Calculated properties

LDA run on HfMoC2 (R-3m) finished: electronic density of states near the Fermi level (within about 0.2 eV) = 0.319 states/eV per atom, average v_F = 5.131 10⁵ m/s